Calculated properties

HSE06 at r2SCAN's lattice run on zinc-blende GaSb in F-43m, No. 216, substitutional oxygen on the antimony site (O_Sb), charge +1, C3v symmetry, local vibrational mode: the 3rd highest of 3, in a phonon gap (remark: its lab check passed, but had no case like this) finished: harmonic wavenumber (64-site cell, one k-point) = 179 cm-1
r2SCAN ΔSCF on r2SCAN+rVV10 geometries run on bare TiN(111), ending in Ti, O atom (bonded to 3 Ti of the surface; one of 4 alike) of reacted RuO4 (split into Ru (on Ti) and 4 × O (on Ti)), coverage 1.08 per nm² (remark: its lab check passed, but had no case like this; other products may be lower) finished: core-level O 1s binding energy (from the Fermi level, calibrated to one measured line) = 530.18 eV
LAK on r2SCAN geometries run on Zn2SnO4 (P4122) with Hf on 3.12% of the Zn sites (7.7×10²⁰ cm⁻³), periodic array of neutral dopants, site beside 6 O, at the undoped r2SCAN lattice, no spin-orbit coupling (remark: not checked against measurements) finished: Fermi level above the conduction band edge (undoped host with as many electrons in rigid bands) = 1.361 eV, density of states at the Fermi level (undoped host with as many electrons in rigid bands) = 2.2e+21 per eV per cm³
transition-state theory on r2SCAN+rVV10 run on β-Si3N4(0001) with 6.0 F and 6.0 NH per nm², etch step (*N)2(*NH)SiF + HF(g) + HF(g) → (*N)(*NH)SiF2 + *NH + HF(g) (HF breaking the Si-N back bond (to *N), with a second HF as the proton's relay), 1.50 nm² cell (remark: this method missed its lab check on barriers; the saddle may be that of another motion) finished: log10 of the rate constant of crossing the barrier in s⁻¹ (from the adsorbed state, 25 °C) = -3.8, log10 of the rate constant of crossing the barrier in s⁻¹ (from the adsorbed state, 250 °C) = 2.7, log10 of the rate constant of crossing the barrier in s⁻¹ (from the adsorbed state, 600 °C) = 6.1
rev-vdW-DF2 run on adsorbate-free rutile-type GeO2(110), ordered monolayer of the amine C6H7N (R-NH2 → RNH2*, R = phenyl), coverage 3.74 molecules nm⁻², 2 per surface cell (remark: sensitive to the slab's thickness; not every molecule is bonded to the surface) finished: mean number of bonds to the surface = 0.5 per molecule, bond length from the molecule's N to the surface's Ge = 2.10 Å
PBEsol on r2SCAN geometries run on Ni2Al3 in P-3m1, No. 164, substitutional cadmium on the aluminum site (Cd_Al), most stable of the symmetry-inequivalent sites, chemical-potential limits from the pure elements or the onset of spontaneous vacancies, other compounds neglected (remark: not checked against measurements) finished: solution energy (Ni-rich, Cd from bulk Cd) = 0.34 eV, solution energy (Al-rich, Cd from bulk Cd) = 1.37 eV
r2SCAN+rVV10//rev-vdW-DF2 run on atomic hydrogen on the silicon-terminated (112) face of tetragonal WSi2 precovered with chlorine at 8.0 atoms/nm², surface cell area 1.24 nm² (remark: the same calculation in rev-vdW-DF2 missed its lab check on clean surfaces; the surface itself rearranges; the layer rearranges into a lower form than its reference; may include a further rebuilding of the surface) finished: formation energy (against H2(g)) = 0.00 eV, change in adsorption energy from the clean surface (positive if weaker) = 0.68 eV
optB88-vdW//rev-vdW-DF2 run on COOH on N(CH3)2-precovered Mo(321) (3.6 N(CH3)2/nm²), surface cell area 1.11 nm² (remark: the same calculation in rev-vdW-DF2 missed its lab check on clean surfaces) finished: formation energy (against H2O(g), CH4(g) and H2(g)) = 0.40 eV, change in adsorption energy from the clean surface (positive if weaker) = 0.08 eV
LC-ωPBE-D3(BJ)/SMD//B3LYP-D4 run on the aqueous cleavage of the Si-Si bond of Si(OH)3-SiH2BH3⁻ (a cluster model of boron-doped silicon) by OH⁻, 3 further explicit waters, etchant at 1 mol/L, an alternative to the lowest path found, associative path (remark: this method missed its lab check; continuum solvation is poor at so high a charge) finished: Gibbs energy barrier at 25 °C (largest rise from the reactants or any minimum reached first) = 102.4 kJ/mol
r2SCAN+rVV10 run on indium- and molybdenum-doped TiO2 anatase (2 In and 1 Mo in place of titanium in 16 formula units), lowest-energy config. found, stress σ = 0, s.g. C2, ideal anatase axes a ≤ b (remark: this method missed its lab check; functionals disagree on whether it's polar; the cell is polar, so this may be a frozen ferroelectric's response) finished: soft-mode frequency along a = 108 cm-1, soft-mode frequency along b = 108 cm-1, soft-mode frequency along c = 311 cm-1, soft-mode share of the ionic permittivity along a = 0.11, soft-mode share of the ionic permittivity along b = 0.11, soft-mode share of the ionic permittivity along c = 0.31
optB88-vdW//rev-vdW-DF2 run on the reaction AlH* → Al* + H* on Al/Cu-terminated η2-CuAl(001) (axes b < c < a) (remark: the same calculation in rev-vdW-DF2 missed its lab check) finished: activation barrier from the adsorbed reactant = 0.53 eV
r2SCAN+rVV10 run on 3-atom Re cluster on CH3-covered Si(111) with full coverage of one CH3 on each top-layer Si atom, best structure from the search, no reaction with the substrate (remark: this method missed its lab check; rests on an intact structure that is metastable against reacting with the surface) finished: binding energy per atom against isolated adatoms (positive if bound) = 2.39 eV, energy to detach one atom as an isolated adatom = 3.89 eV, energy per atom relative to the bulk metal = 5.40 eV, binding energy per atom against free atoms (positive if bound) = 2.56 eV
r2SCAN+rVV10 run on adsorbed NbCl5 on a bare monoclinic HfO2 (-111) surface, intact molecule, surface coverage 0.76 nm^-2 (remark: at best metastable, as a reacted form is lower in r2SCAN+rVV10) finished: net Bader charge on the adsorbate = -0.31 e, vacuum level shift on adsorption = 0.66 eV
r2SCAN run on amorphous oxide with a metal composition of In:Ga:Zn = 1:3:2, Zn atom (bonded to 3 O and 1 H; to 4 O without the defect; 1.73 Å from the defect) at an O vacancy holding one H (charge +1; as H on metal; the missing O was bonded to 1 Ga and 3 Zn; nearest metals Zn at 1.9 Å, Zn at 1.9 Å, Ga at 2.4 Å, Zn at 3.0 Å and Ga at 3.4 Å) (remark: not checked against measurements; a learned potential made the glass; without the cell's charged background, about 0.2 eV higher per unit of positive charge; with the core hole its sign may differ) finished: initial-state Zn 1s binding-energy shift (relative to its element's mean in the defect-free film) = 0.32 eV, initial-state Zn 1s binding-energy shift (relative to the same atom without the defect) = 0.30 eV
r2SCAN run on amorphous indium zinc oxide with an atomic In:Zn ratio of 1:2, O atom (bonded to 2 In and 2 Zn; 3.46 Å from the defect) at an O vacancy holding one H (charge +1; as H on metal; the missing O was bonded to 2 In and 1 Zn; nearest metals Zn at 1.8 Å, In at 2.0 Å, In at 2.3 Å, In at 3.2 Å and Zn at 3.5 Å) (remark: not checked against measurements; a learned potential made the glass; without the cell's charged background, about 0.2 eV higher per unit of positive charge; with the core hole its sign may differ) finished: initial-state O 1s binding-energy shift (relative to its element's mean in the defect-free film) = 0.37 eV, initial-state O 1s binding-energy shift (relative to the same atom without the defect) = 0.27 eV
r2SCAN run on MgZnO2 in Pmc2_1, No. 26, substitutional erbium on the zinc site (Er_Zn), atomically ordered alloy finished: Bader charge of the Er atom (defect charge +1) = 2.09 e
BEEF-vdW on rev-vdW-DF2 geometries run on hydroxylated wurtzite ZnO(0001), with 5.6 bridging OH per nm², ordered monolayer of the silanetriol C10H7F17O3Si (O-H* + R-Si(OH)3 → O-Si(OH)2R* + H2O, R = 1H,1H,2H,2H-perfluorodecyl) (remark: this kind of calculation missed its lab check; the polar slab has an unscreened field; the silanes aren't cross-linked; at one density or more, protons moved, so the layer isn't quite the equation's product; at one density or more, includes a rearrangement of the surface) finished: packing density with the lowest energy per molecule (out of 2.22, 2.77 and 3.7) = 2.77 molecules/nm²
r2SCAN-D4/SMD//B3LYP-D4 run on aqueous cleavage of the Si-N bond of Si(SiH3)3-NHSiH3 (a cluster model of silicon-rich nitride) by acid hydrolysis with H3O⁺, 3 additional explicit water molecules, 1 M etchant, associative mechanism (remark: this method missed its lab check; the change with temperature is unreliable; rough, as its top isn't a saddle; ωB97M-V's Si-N barriers are far below those from measured etch rates) finished: log10 of the Eyring rate per bond in s⁻¹ (80 °C, 1 mol/L of etchant) = 3.9, log10 of the Eyring rate per bond in s⁻¹ (160 °C, 1 mol/L of etchant) = 4.1
r2SCAN+rVV10 run on a 5-atom In cluster on monolayer 1T-HfS2, unreacted with the surface (remark: this method missed its lab check; a larger cell may hold a lower, longer shape) finished: energy of the heaped or upright form less the flat-lying form = 0.54 eV
r2SCAN on HSE06 geometries run on zinc-blende GaAs in F-43m, Si on As's site next to a vacancy of As, charge -1, spin 1/2, about C1 symmetry, nucleus: As with 4 Ga at 2.44 to 2.48 Å, 2.48 Å from the atom with the most spin (remark: this charge is never the stable one) finished: quadrupole coupling eQVzz/h of ⁷⁵As = 28.8 MHz, net spin on the atom (in its Voronoi cell) = 0.060 electrons
r2SCAN with half a core hole run on amorphous oxide with a metal composition of In:Ga:Zn = 3:1:2, O atom (neighbours Zn at 1.98 Å (which has 4 O), Zn at 1.99 Å (5 O), In at 2.12 Å (6 O), In at 2.26 Å (5 O)), quenched structure 6, no defects, broadening of 1 eV, energy axis shifted so the ZnO peak matches experiment (remark: such values missed their lab check; a learned potential made the glass) finished: onset of the O K-edge absorption (where the cross-section reaches 0.25 Mb) = 531.77 eV, centroid of the O K-edge absorption (over 528 to 548 eV) = 538.54 eV, peak energy of the O K-edge absorption (1st of 3 peaks) = 535.3 eV, peak energy of the O K-edge absorption (2nd of 3 peaks) = 537.1 eV, peak energy of the O K-edge absorption (3rd of 3 peaks) = 543.0 eV
r2SCAN run on antiferrodistortive SrTiO3, complex formed by substitutional fluorine on the oxygen site and substitutional aluminum on the titanium site (F_O–Al_Ti), charge 0, on the O site with 2 Ti at 1.96 Å and 4 Sr at 2.76 Å, atom: F with 1 Al at 1.95 Å, 1 Ti at 2.21 Å and 4 Sr at 2.71 to 2.84 Å, part of the defect finished: Bader charge of F (ground state) = -0.89 e
LAK on r2SCAN geometries run on amorphous oxide with a metal composition of In:Ga:Zn = 5:1:3, Zn atom (bonded to 4 O; 2.35 Å from the defect) at interstitial H (charge +1; as a hydroxyl; nearest metals Zn at 2.3 Å, Zn at 2.4 Å, Zn at 2.6 Å, In at 2.8 Å and Zn at 3.0 Å) (remark: such values missed their lab check; a learned potential made the glass; the sign means little, as η is near 1) finished: quadrupole coupling C_Q of ⁶⁷Zn = -22.2 MHz
HSE06 ΔSCF on r2SCAN+rVV10 geometries run on hydroxylated anatase TiO2 (001) facet with 4.7 singly coordinated OH groups per nm², C atom (in C3H6O; bonded to 3 H and C; one of 2 alike) of reacted acetone (turned into C3H7O2 (with OH from the slab, on Ti)), adsorption density 0.78 nm⁻² (remark: the real surface's full reconstruction is left out; other products may be lower) finished: core-level C 1s binding energy (from the vacuum level of the adsorbate-free surface, calibrated to one measured line) = 290.15 eV
r2SCAN run on amorphous oxide with a metal composition of In:Ga:Zn = 1:3:6, Zn atom (bonded to 4 O; 3.70 Å from the defect) at an O vacancy (charge +2; the missing O was bonded to 4 Zn; nearest metals Zn at 2.4 Å, Zn at 2.8 Å, Zn at 3.0 Å, Zn at 3.1 Å and Ga at 3.6 Å) (remark: such values missed their lab check; a learned potential made the glass; includes a lasting rearrangement of the glass) finished: quadrupole coupling C_Q of ⁶⁷Zn = 24.4 MHz, field-gradient asymmetry η = 0.84
r2SCAN run on amorphous indium gallium oxide with an atomic In:Ga ratio of 1:2, O atom (bonded to 1 In and 2 Ga; 3.84 Å from the defect) (the higher in coupling of 2 such) at an O vacancy (charge +2; the missing O was bonded to 1 In and 2 Ga; nearest metals Ga at 2.0 Å, Ga at 2.1 Å, In at 2.2 Å, Ga at 3.3 Å and Ga at 3.5 Å) (remark: such values missed their lab check; a learned potential made the glass) finished: quadrupole coupling C_Q of ¹⁷O = 4.12 MHz, field-gradient asymmetry η = 0.48
PBEsol run on Zn diffusion along the coincidence interface of Cu(111) with C-terminated 3C-SiC(-1-1-1), 13:9 supercell match, relative rotation 13.9°, with the strain (-1.4% and -1.4%) applied to SiC (remark: the same calculation in r2SCAN missed its lab check; an idealized interface) finished: migration barrier of the pair of substitutional Zn and a vacancy on Cu sites (along [-101]) = 0.70 eV, migration barrier of the pair of substitutional Zn and a vacancy on Cu sites (along [1-21]) = 0.70 eV
HSE06 ΔSCF on r2SCAN+rVV10 geometries run on hydroxylated hexagonal La2O3(0001) with a surface OH concentration of 10.0 × 10¹⁴ cm⁻², C atom (bonded to H and 2 C) of intact adsorbed hexafluoroacetylacetone (enol), adsorption density 0.83 nm⁻² (remark: its lab check passed, but had no case like this; one of several forms of this termination; the surface is metastable, as it has a lower form; a bond of the surface opens; a little less sure, as it converged slowly) finished: core-level C 1s binding energy (from the vacuum level of the adsorbate-free surface, calibrated to one measured line) = 287.86 eV
r2SCAN run on non-crystalline InGaZnO4, O atom (bonded to 3 In and 1 Ga; 2.71 Å from the defect) at an O vacancy with one H 3.5 Å away (charge -1; as H on metal; the missing O was bonded to 3 In and 1 Ga; the metals nearest to the vacant site are In at 1.6 Å, In at 1.8 Å, In at 2.2 Å, Zn at 3.5 Å and Ga at 3.6 Å) (remark: not checked against measurements; a learned potential made the glass; metals trap two of the electrons, and in HSE06 such forms are almost never as stable as charge +1; without the cell's charged background, about 0.2 eV higher per unit of positive charge; with the core hole its sign may differ) finished: initial-state O 1s binding-energy shift (relative to its element's mean in the defect-free film) = -0.34 eV, initial-state O 1s binding-energy shift (relative to the same atom without the defect) = 0.22 eV
HSE06 run on hexagonal BN, complex formed by a nitrogen-on-boron antisite defect and substitutional carbon on the boron site (N_B–C_B), at the measured lattice, charge 0, spin 1/2, about C1 symmetry, nucleus: B with 3 N at 1.43 to 1.44 Å, 2.42 Å from the atom with the most spin, the higher in isotropic coupling's size of 2 such finished: quadrupole coupling eQVzz/h of ¹¹B = 3.62 MHz, field-gradient asymmetry η = 0.05, net spin on the atom (in its Voronoi cell) = 0.017 electrons, net s spin on the atom (in its PAW sphere) = 0.004 electrons, net p spin on the atom (in its PAW sphere) = 0.011 electrons
ωB97M-V/SMD//B3LYP-D4 run on SiF3-NHSiH3 + CH3COOH in aqueous solution, Si-N bond cleavage (silicon nitride cluster model), 3 additional explicit water molecules, 1 M etchant, associative mechanism (remark: this method missed its lab check; another of the molecules may react from a side branch more easily; ωB97M-V's Si-N barriers are far below those from measured etch rates) finished: log10 of the second-order Eyring rate constant per bond in L mol⁻¹ s⁻¹ (25 °C, dilute limit) = 8.9
r2SCAN+rVV10//rev-vdW-DF2 run on SiBr3Cl* → SiBr2Cl* + Br* on the Si-terminated (10-11) surface of hexagonal MoSi2 (remark: the same calculation in rev-vdW-DF2 missed its lab check; the surface itself rearranges) finished: activation barrier from the adsorbed reactant = 0.70 eV, energy of the transition state relative to the gas-phase reactant = 0.16 eV